| Compound | System | Method | Remark | Core-level Xe 3d5/2 binding-energy shift (relative to Xe bonded to 2 F in gaseous XeF2) [eV] |
|---|---|---|---|---|
| Si0.5Ge0.5(100), with OH on each dimer's Si and H on its Ge, on alternate sides of the row | Xe atom (no bond to the surface) of reacted XeF2 (split into Xe (with no bond to the surface), F (on Ge) and F (on Si)), coverage 0.82 per nm² | HSE06 ΔSCF on r2SCAN+rVV10 geometries | not checked against measurements; one random arrangement of the alloy; other products may be lower | -4.49 |